DFT results

Q: What does LAK on r²SCAN geometries give for Zn2SnO4 (P4122) with In on 12.5% of the Zn sites (3.1×10²¹ cm⁻³) (periodic array of neutral dopants, site beside 4 O, at the undoped r2SCAN lattice, site symmetry 2, no spin-orbit coupling) (remark: not checked against measurements; another form is close in energy, and other methods may prefer it)?
A: The EF − EC (undoped host with the same number of electrons in jellium) is 1.916 eV.

Q: What does ωB97M-V with measured sublimation enthalpies and rev-vdW-DF2's formation energy of the solid give for Ti(C6H6)2(g) + 2 SiH3CH3(g) → TiSi2(s) + C6H6(g) + 4 C2H2(g) + 5 H2(g) (remark: this method missed its lab check)?
A: The reaction enthalpy at 298 K is 7.45 eV.

Q: What does r²SCAN on r²SCAN+rVV10 geometries give for the reaction Si-H + HBr → Si-Br + H2 of one molecule with one Si-H bond in amorphous hydrogenated silicon-rich nitride (SiN:H) with 13 atomic percent hydrogen (simulation cell Si52N56H16) (attack at Si bearing 1 H and 3 N, leaving H attached to 1 Si, at one 1.48 Å bond selected for a low-energy TS) (remark: not checked against measurements; the glass is a bond-switching model)?
A: The ΔE(free molecule + empty glass → pre-reaction complex) is -0.06 eV.

Q: What does DFT-HSE06 give for oxygen interstitial near the heterointerface of an amorphous Al2O3 film on amorphous InGaZnO4 (1.5 Å into the amorphous InGaZnO4 from interface 2, bonded to 1 In + 2 O at charge +2, bonded to 1 Al + 1 Ga + 1 In + 1 Zn at charge -2) (remark: one site in one model; its depth differs with its charge; this method missed its lab check)?
A: The Fermi contact coupling of 17O at the atom carrying the most spin, charge state -1 is -41.7 MHz.

Task: estimate the DFT-r2SCAN result for substitutional Y on the Al site at a mixed-type threading dislocation with b = a + c in aluminum nitride (P6_3mc) (b = 1/3⟨11-23⟩, line direction [0001], slip plane (1-100), lowest-energy core found, one defect every 10.0 Å along the line) (remark: this method missed its lab check in Si; may not be converged with the cell's size).
Answer: binding energy to the dislocation in charge state 0 (positive = attractive) 2.66 eV

Task: estimate the r²SCAN+rVV10 result for the band of the bend of OH bonded to Si (mixed with the motion of the slab's own bonds; Si-O stretch of OH bonded to Si; the 2nd highest in wavenumber of 3 such; one mode per cell) at the reacting site before the step O-H* + SiMe3(OEt) → O-SiMe2(OEt)* + CH4 on amorphous SiO2 surface model (OH coverage = 4.1 nm⁻²) (A_cell = 1.5 nm²) (remark: one small patch, and a learned potential made the glass; less sure, as it couples to atoms that were held).
Answer: assigned motion's contribution to the vibrational band 59 %

Task: estimate the LAK on r²SCAN geometries result for an In atom (bonded to 6 O; 3.01 Å from the defect) at an O vacancy holding two H (charge +2; as one H on metal and a hydroxyl; the missing O was bonded to 2 In and 2 Ga; nearest metals Ga at 1.8 Å, In at 2.4 Å, Ga at 2.4 Å, In at 2.4 Å and Ga at 3.4 Å) in amorphous indium gallium oxide with an atomic In:Ga ratio of 3:1 (remark: such values missed their lab check, which had only other elements; a learned potential made the glass; the sign means little, as η is near 1).
Answer: ¹¹⁵In quadrupole coupling C_Q (eQV_zz/h) 337 MHz

Task: estimate the DFT-r2SCAN result for F trapped at a vacancy of Ti in Ti2AlN (P63/mmc) (F next to 1 Al and 2 Ti).
Answer: net Bader charge of fluorine -0.93 e and Bader atomic volume of fluorine 10.9 Å3

Task: estimate the r²SCAN ΔSCF on r²SCAN+rVV10 geometries result for a surface W atom (bonded to H and 10 W, and to Si of the adsorbate; level with the adsorbate-free surface's top heavy atom; one of 2 alike) beside intact adsorbed SiH2Cl2 on bare W(110) slab (surface coverage 0.88 nm⁻²) (remark: its lab check passed, but had no case like this; at best metastable, as a reacted form is lower).
Answer: W 4f7/2 core-level binding energy (CLBE, Fermi-level reference, aligned to one measured peak) 31.07 eV, W 4f7/2 CLS relative to the substrate component -0.32 eV, initial-state contribution to the W 4f7/2 core-level shift relative to the substrate peak -0.25 eV and final-state relaxation term in BE(W 4f7/2) − BE(substrate W 4f7/2) -0.07 eV

Q: What does RPBE give for diffusion of the pair of substitutional P and a vacancy on Al sites along the Σ5 (310)[001] symmetric tilt grain boundary in CsCl-type RhAl (remark: not checked against measurements)?
A: The energy change on moving the defect from bulk RhAl to the boundary (negative if energetically favourable) is -1.35 eV.

Task: estimate the B2GP-PLYP-D3(BJ)//ωB97X-D3(BJ) result for the gas-phase dissociative electron attachment e⁻ + Sn(dmae)2 → Sn(dmae)⁻ (rearranged) + dmae (dmae: 2-dimethylaminoethoxo) (remark: not checked against measurements).
Answer: thermochemical onset at 0 K 3.98 eV

Q: What does r²SCAN+rVV10 give for tetragonal ZrO2:Mg,Ta (P42/nmc, 6.25% Mg and 12.5% Ta relative to all cations) (zero external stress, random alloy modelled by one Zr26Ta4Mg2O64 SQS)?
A: The ECN(Ta) is 6.1, the d_mean(Ta), bond length is 2.019 Å, the ECN(Zr) is 6.5, the d_mean(Zr), bond length is 2.143 Å, the ECN(Mg) is 4.9 and the d_mean(Mg), bond length is 2.068 Å.

Q: What does r²SCAN+rVV10 give for one NH3 molecule in As2Se3 (amorphous) (remark: not checked against measurements; a learned potential made the glass; in some cells counted from a lower form of the glass)?
A: The solution energy E_sol at the lowest-energy site (gas-phase reference, negative = bound, median over 5 simulation cells) is -0.60 eV and the ZPE-corrected solution energy at the most stable site (relative to the free gas, negative if bound, median of 5 cells) is -0.51 eV.

Q: What does BEEF-vdW on rescaled rev-vdW-DF2 geometries give for substitutional Ni at a site 1.4 Å below the Mo(100) surface (remark: the same calculation in rev-vdW-DF2 missed its lab check on pure metals; reference state: run without spin, though it may be magnetic)?
A: The segregation energy E_seg with respect to the same type of site at a depth of 4.6 Å (negative if this site is favoured) is -0.29 eV.

Task: estimate the RPBE//r²SCAN+rVV10 result for the reaction Al* + 3 F* + 2 PEt3(g) → AlF3(PEt3)2(g) at the added Al atom (originally bonded to 5 F) on α-AlF3(01-12) carrying one AlF3 adspecies (A = 1.92 nm² per surface cell) (remark: not checked against measurements).
Answer: energy change of the overall reaction per etched atom 0.27 eV

Q: What does HSE06-D3//r²SCAN+rVV10 give for atomic N adsorbed on InP(100)-(2×2), ending in P dimers with one H each (coverage 0.72 per nm², reacted: NH (with H from the surface, on In and P)) (remark: not checked against measurements; other products may be lower)?
A: The E_ads for reactive adsorption from the gas phase (negative if exothermic) is -4.13 eV.

Task: estimate the DFT-r2SCAN result for Er-substituted Pbca ZrO2 (antipolar orthorhombic), Er/(all cations) = 6.25%, compensating O vacancy site fraction = 1.56% (in-plane lattice fixed to the polar phase's (111) plane at 0% biaxial strain, most stable orientation of this phase, one Zr30Er2O63 special quasirandom structure) (remark: not checked against measurements).
Answer: shortest edge length of the pseudo-cubic unit cell 5.066 Å, intermediate edge length of the pseudocubic cell 5.129 Å and longest pseudocubic axis 5.281 Å

Q: What does DFT-r2SCAN give for silver at the zirconium position (Ag_Zr) in zirconium diboride (P6/mmm)?
A: The net Bader charge of silver is 0.27 e, the Ag magnetic moment is 0 μ_B, the defect relaxation volume is 0.9 Å3, the d_min(Ag-B) is 2.57 Å and the d_min(Ag-Zr) is 3.14 Å.

Task: estimate the rev-vdW-DF2 result for the reaction AlH(CH3)2* → AlH(CH3)* + CH3* on Al-terminated γ-TiAl(110) precovered with 3.7 CH3CH(CH3)O per nm² (lateral cell area: 1.37 nm²) (remark: this method missed its lab check on clean surfaces' barriers; the layer rearranges into a higher form than its reference, and a lower one may exist; the search may have missed a lower arrangement of the layer; the barrier may be far too high, as the top wasn't joined to the reactant; any barrier to entering the layer is left out; no saddle, as the path falls straight to the products; further bonds break past the saddle).
Answer: highest energy on the proposed pathway, relative to the vapor-phase reactant -0.60 eV

Q: What does DFT-HSE06 give for calcium at the hafnium position next to copper at an interstitial site (Ca_Hf–Cu_i) in monoclinic hafnia (P2_1/c) (charge +2, spin 1/2, about C1 symmetry, nucleus: O with 3 Hf at 2.02 to 2.11 Å, 4.91 Å from the atom with the most spin)?
A: The ¹⁷O Fermi contact term is -3.01 MHz, the A_dip(¹⁷O) (A∥ = A_iso + 2A_dip) is -3.51 MHz, the ¹⁷O quadrupole coupling constant is 0.57 MHz, the EFG asymmetry parameter η is 0.71, the Voronoi spin population of the atom is 0.019 electrons and the s-orbital spin population in the atom's PAW sphere is 0.001 electrons.

Q: What does LAK on r²SCAN geometries give for a Zn atom (bonded to 4 O; 3.76 Å from the defect) at an O vacancy (charge +2; the missing O was bonded to 1 In and 3 Zn; nearest metals Zn at 1.9 Å, Zn at 2.3 Å, In at 2.3 Å, Zn at 2.6 Å and Zn at 2.9 Å) in amorphous In-Zn oxide (In:Zn = 1:2) (remark: such values missed their lab check; a learned potential made the glass)?
A: The C_Q(⁶⁷Zn) is 10.4 MHz.

Q: What does B2GP-PLYP-D3(BJ)//ωB97X-D3(BJ) give for gaseous Ru(CO)4(py) (name: tetracarbonyl(pyridine)ruthenium) (remark: not checked against measurements)?
A: The first vertical ionization energy is 7.70 eV, the adiabatic ionisation potential (AIP) is 6.77 eV, the EA_vert is 0.39 eV, the AEA (anion consists of loosely bound fragments) is 1.17 eV and the anion VDE (anion is a weakly bound complex of fragments) is 2.77 eV.

Q: What does RPBE//rev-vdW-DF2 give for the reaction CH3CH2I* → CH3CHI* + H* on Ir(111) precovered with 3.1 acac per nm² (1.61 nm² cell, acac: acetylacetonate) (remark: the layer rearranges into a higher form than its reference, and a lower one may exist; the layer rearranges into a lower form than its reference; the layer has a lower arrangement that the search missed; the search may have missed a lower arrangement of the layer)?
A: The reverse activation barrier from the separately adsorbed products is 0.59 eV.

Task: estimate the harmonic transition-state theory on RPBE//rev-vdW-DF2 result for the reaction N2H4* → 2 NH2* on Ru(10-15) precovered with 0.6 cymene per nm² (1.69 nm² cell, cymene: p-cymene) (remark: the search may have missed a lower arrangement of the layer; any barrier to entering the layer is left out).
Answer: log10 of the unblocked reaction probability per gas-surface encounter at 300 °C (no blocking by the layer) 0.0

Task: estimate the ωB97M-V/SMD//B3LYP-D4 result for the first transition state in the aqueous cleavage of the Si-N bond of Si(OPO(OH)2)(OH)2-NHSiH3 (a cluster model of nitride in phosphoric acid) by F⁻ with NH4⁺ (3 further explicit waters, etchant at 1 mol/L, its parts already together, associative path; at this point: Si-F forms).
Answer: Si-N WBO (bond to leaving group) 0.54, charge of the central Si in Knizia's intrinsic atomic orbital scheme 1.89 e, partial charge on the leaving nitrogen from intrinsic atomic orbital analysis -0.96 e and bond order (Wiberg) of the nascent Si–F bond 0.16

Task: estimate the DFT-PBEsol result for manganese at an interstitial site (Mn_i) in cubic yttria (lowest-energy structure on the migration pathway) (remark: depends on the cell's size; a rival form or path lies close; the supercell may bias an open shell's anisotropy; not checked against measurements).
Answer: minimum eigenvalue of the elastic dipole tensor P(q = +3), electron chemical potential at the VBM (positive for a defect that expands the host) 7.4 eV, elastic dipole tensor, middle principal component, q = +3, EF at VBM, positive if the defect expands the lattice 14.1 eV and P_max(q = +3, EF = E_VBM), largest eigenvalue of the elastic dipole tensor (positive = expansion) 15.7 eV

Q: What does r²SCAN+rVV10 give for acetylacetone (enol) adsorbed on GaAs(100)-(2×2), ending in As-S pairs (coverage 0.78 × 10¹⁴ cm⁻², molecular state) (remark: not checked against measurements)?
A: The adsorption energy (negative if bound) is -0.83 eV.

Q: What does DFT-r2SCAN give for a sulfur divacancy (V_S–V_S) in zincblende zinc sulphide (defect charge of +2)?
A: The q_Bader(S) averaged over 2 atoms 4.5 Å from the defect center is -0.93 e, the Q_Zn (Bader, single atom at r = 4.7 Å from the defect centre) is 0.91 e and the Q_S (Bader, single atom at r = 5.0 Å from the defect centre) is -0.93 e.

Task: estimate the PBE0-D3(BJ)/SMD//B3LYP-D4 result for the breaking of the silicon–germanium bond of SiH(GeH3)2-GeH3, a cluster mimicking SiGe, by the F⁻ anion with the NH4⁺ cation in water (with 3 extra water molecules treated explicitly, 1 mol L⁻¹ preassembled etchant, via an associative pathway) (remark: this method missed its lab check; the change with temperature is unreliable; ωB97M-V's barriers for Ge and SiGe are far above those from measured etch rates).
Answer: log₁₀(k_TST/s⁻¹) per bond (80 °C, [preassociated etchant] = 1 M) -4.0

Task: estimate the LAK on r²SCAN geometries result for a Ga atom (bonded to 4 O; 3.96 Å from the defect) at interstitial H (charge -1; as H on metal; nearest metals Ga at 1.6 Å, Zn at 1.8 Å, Ga at 3.0 Å, Ga at 3.1 Å and Ga at 3.2 Å) in amorphous gallium zinc oxide with an atomic Ga:Zn ratio of 2:1 (remark: such values missed their lab check; a learned potential made the glass; usually not the lowest form at this charge; includes a lasting rearrangement of the glass).
Answer: C_Q(⁷¹Ga) 17.8 MHz

Task: estimate the rev-vdW-DF2//r²SCAN+rVV10 result for the ligand transfer F* + Htfac → tfac* + HF (tfac = trifluoroacetylacetonate), which hands tfac to a top Zn atom (originally bonded to 4 F and 1 O) on (10-10) surface of fluorinated wurtzite-type ZnO, 11.9 F atoms/nm² (A = 1.34 nm² per surface cell) (remark: r2SCAN+rVV10 missed its lab check on barriers; a higher saddle may lie on the way; the barrier may be largely the molecule's release from another site; the surface is metastable, as it has a lower form).
Answer: activation energy from the adsorbed state 0.46 eV, saddle-point energy relative to the separated reactants -0.23 eV, backward barrier from the adsorbed product state 0.23 eV and overall activation barrier including product desorption (maximum energy increase from any state to a subsequent one) 0.55 eV

Task: estimate the DFT-r2SCAN result for Ge dangling bond with two Ge and one O back bonds near the Ge(001)/Al2O3 interface (0.9 Å into the Ge from interface 1, the upper (001) face of Ge against Al2O3, total charge 0, reaction: Ge• + HCl → Ge-Cl + H) (remark: one path at one site in one model; not checked against measurements).
Answer: asymptotic reaction energy (separated reactants to separated products) 1.22 eV